r²SCAN gives Au1 Co1 S2 (P63/mmc) (at 600 K) a lattice thermal conductivity (k_L) of 16 W/mK, an isotopically pure lattice thermal conductivity of 16 W/mK, a κ_lat (grain size 100 nm) of 9.6 W/mK, a thermal diffusivity of the lattice of 6.6 mm²/s, a volumetric heat capacity at constant volume of 2.37 MJ/(m³ K) and a C_v-weighted anharmonic phonon linewidth as % of frequency of 5.5. r2SCAN+U and HSE06 gives Ba1 Cr1 O7 P2 (P-1) a static dielectric constant ε_0 of 8.9. r²SCAN gives CaZnO2 (Pnma) a maximum phonon frequency of 632 cm^-1, a highest zone-center longitudinal optical phonon frequency of 632 cm^-1, an average phonon frequency ⟨ω⟩ of 293 cm^-1, a Debye temperature from the mean lattice vibrational frequency of 563 K, a maximum phonon gap width Δω_max of 0 cm^-1 and a zero-point energy of 54.6 meV atom⁻¹. r2SCAN+rVV10 predicts that Cl6 Mg1 Rb1 Sc1 (P-31c) has a mean phonon frequency ⟨ω⟩ for Rb atoms of 71 cm^-1, a mean phonon frequency ⟨ω⟩ for Mg atoms of 239 cm^-1, a mean phonon frequency ⟨ω⟩ for Sc atoms of 231 cm^-1 and a mean phonon frequency ⟨ω⟩ for Cl atoms of 162 cm^-1. r2SCAN+U predicts that Ag2 Al1 Fe1 O4 (P-3m1) has a mean phonon frequency ⟨ω⟩ for Ag atoms of 129 cm^-1, a mean phonon frequency ⟨ω⟩ for Fe atoms of 254 cm^-1, a mean phonon frequency ⟨ω⟩ for Al atoms of 386 cm^-1 and a mean phonon frequency ⟨ω⟩ for O atoms of 465 cm^-1. r2SCAN+rVV10 predicts that PdTi2S6 (P-1) (at 300 K) has a phonon thermal conductivity in the a direction inside one 100 nm grain of 12 W/mK, an intragrain lattice thermal conductivity along b for a grain size of 100 nm of 1.6 W/mK and a c-axis κ_ph within one 100 nm crystallite of 4.0 W/mK. r²SCAN predicts that caesium tetrafluoroborate (Pnma) (remark: without LO-TO splitting) has a highest optical phonon frequency at Γ of 1150 cm^-1. r²SCAN gives Al2 Ca1 Si2 (P-3m1) a pressure coefficient dω/dp of the highest optical phonon of 6.4 cm-1/GPa, a mode gamma of the highest-energy phonon of 1.09, a minimum mode Grüneisen parameter for frequencies at or above 50 cm-1 of 0.91 and an incompressibility of 66 GPa.